First-principles data

At the r²SCAN level, tetragonal SrNbNiAs2 [I-4m2] shows a colour CIELAB (L*) of 72, a colour CIELAB (a*) of -4, a colour CIELAB (b*) of 6 and a colour CIELAB (C*) of 7.
At the r²SCAN level, Ba3MgTe2O9 [P-3m1] (remark: metallic, and in good metals electrons carry most of the heat) shows a bulk over shear modulus of 1.71, a longitudinal sound speed of 5.83 km/s, a transverse sound speed of 3.34 km/s, a mean sound speed of 3.71 km/s, a Debye temperature of 455 K and a minimum lattice thermal conductivity of 1.2 W/(m K).
At the r²SCAN+rVV10 level, SbBO3 [P-1] shows an electrons per atom (filled shells, O 2p) of 5.0 and a band centre from the valence band top (filled shells, O 2p) of -4.12 eV.
According to HSE, rhombohedral Sn3PS4Cl3 [R3] has a theoretical least direct gap of 3.42 eV, a theoretical band gap with spin-orbit coupling of 3.03 eV and a theoretical least direct gap with spin-orbit coupling of 3.31 eV.